Calculated properties

| Formula | Case | Functional | Remark | E − E_ref (ref.: bulk monoclinic P21/c with isolated H2O at 0 K) [meV per cation] |
|---|---|---|---|---|
| a free-standing (112) film of 8 cation layers cut from tetragonal (P42/nmc) HfO2 | indexed on a 3.6 × 3.6 × 5.2 Å cell, with 2 H2O taken up on each face per 36 Å² cell | PBEsol on r2SCAN+rVV10 geometries | not checked against measurements; it may have no barrier to the lower form; only metastable | 160.1 |